First-principles data

[PET-MAD-S 1.6 (machine-learned potential)] Ba2Cu2HfS5 (C2/m, #12): volume = 22.2 Å³/atom